DFT results

tetragonal ordered Ga0.25Al0.75N (space group I-42m), neutral Al vacancy (V_Al) (site 1 of 2), 40-atom cell by PBEsol → net spin magnetisation per cell 3 μ_B, largest local magnetic moment (spin contribution) 0.481 μ_B
cubic F6MoNa (001) (space group Fm-3m), 8.3 Å film by SCAN+rVV10 → total magnetic moment per atom 0.12 μB/atom
Y3Sc2SiTe5 (space group C2/m) by HSE06 → density of states within about 0.4 eV of the Fermi energy 0.251 states/eV per atom
trigonal Pb2Se2SnTe (space group P-3m1), neutral Pb vacancy (V_Pb), 24-atom cell, from the pure elements by r2SCAN → formation energy E_f 1.37 eV
Hf3S3Se2Te, neutral antisite S on the Se sublattice (S_Se) in a sheet, 36-atom cell by PBEsol → valence band maximum below the vacuum level 5.37 eV
hexagonal ILiO3 (space group P63) by vdW-DF-C09 → computed smallest direct gap 3.321 eV
orthorhombic ordered AlP0.2As0.2Sb0.6 (010) (space group Imm2), 8.4 Å film by r2SCAN → valence band maximum below the vacuum level 5.05 eV
hexagonal Cu3La2Si (10-10) (space group P63/mmc), 14.3 Å film by HSE06 → density of states within about 0.2 eV of the Fermi energy 0.476 states/eV per atom
orthorhombic ordered Ga0.5Al0.5P0.75As0.25 (space group Cmm2), neutral antisite P on the As sublattice (P_As), 32-atom cell, from the pure elements by MACE-MPA-0 (machine-learned potential) → formation energy E_f -0.27 eV
monoclinic K2Se4SnTh (space group P2/m), neutral Th vacancy (V_Th), 32-atom cell, from the pure elements by PBEsol → formation energy E_f 6.80 eV
tetragonal Ge2Nb3 (space group P4/mbm) by MN12-L → density of states within about 0.4 eV of the Fermi energy 0.519 states/eV per atom
Ca6FeN5 (space group P63/mcm), neutral Cu interstitial, 24-atom cell by mBEEF → density of states within about 0.4 eV of the Fermi energy 0.184 states/eV per atom, spin polarization near the Fermi level 87.71 %, net spin magnetisation per cell 5 μ_B, largest local magnetic moment (spin contribution) 2.041 μ_B
monoclinic Ag5MgPd6 (space group C2/m), neutral Pd vacancy (V_Pd) (next to 6 Ag, 2 Mg and 4 Pd), 36-atom cell, from the pure elements by PET-MAD-S 1.6 (machine-learned potential) → formation energy E_f 1.01 eV
FePt2 (space group I41/amd), (001) surface, 11.5 Å film by PET-OMat-S (machine-learned potential) → surface energy γ 2.25 J m⁻²
cubic CoCr2Ge (space group F-43m) by PBEsol (remark: doubtful; without LO-TO splitting) → highest phonon wavenumber at q = 0 (without LO–TO splitting) 298 cm⁻¹
orthorhombic ordered Mg0.5Cd0.25Hg0.25Te (space group Amm2), neutral interstitial Li (Li_i), 32-atom cell, from the pure elements by LDA (remark: doubtful: it includes the strain energy of another functional's geometry) → formation energy E_f -0.50 eV
tetragonal GaSb2Ti5 (space group I4/mcm) by PBEsol → density of states within about 0.4 eV of the Fermi energy 0.903 states/eV per atom, modulus of rigidity (Hill average) 72.01 GPa, polycrystalline Young's modulus (Hill) 182.5 GPa, C11 251.0 GPa, C12 98.34 GPa, C13 66.36 GPa
tetragonal PtS (space group P42/m), Ge replacing S (Ge_S), 1 in 16 by PBEsol → energy of substitution 1.65 eV
hexagonal NTi3Zn (space group P63/mmc) by PET-OMAD-S (machine-learned potential) → lowest q = 0 optical phonon frequency ν_opt (minus sign if imaginary) 94.44 cm⁻¹
YCo2P2 (space group P4/nmm) by PBEsol → transverse acoustic velocity vT in polycrystalline form 3.593 km/s, Debye temperature from elastic wave velocities 502.6 K
hexagonal AgAs2AuCa2 (11-20) (space group P-6m2), 6.6 Å film by PBEsol → surface energy γ 0.97 J m⁻²
rhombohedral BaLaNO (11-20) (space group R3m), 9.4 Å film by TM → CBM depth below vacuum 1.40 eV
orthorhombic MoNi5 (100) (space group Cmmm), 3.6 Å film by vdW-DF-C09 → density of states within about 0.2 eV of the Fermi energy 1.519 states/eV per atom
In2Al3GaP6 (space group Cm) by PBEsol (remark: doubtful) → electron effective mass 0.23 m0